We ran LAK on r2SCAN geometries on an In atom (bonded to 6 O; 2.57 Å from the defect) at interstitial H (charge +1; as a hydroxyl; nearest metals In at 2.6 Å, In at 2.6 Å, Zn at 2.8 Å, Ga at 3.0 Å and Ga at 3.0 Å) in low-density amorphous InGaZnO₄ (5.53 g/cm³) (remark: such values missed their lab check, which had only other elements; a learned potential made the glass) and found that its quadrupole coupling constant C_Q of ¹¹⁵In is -107 MHz.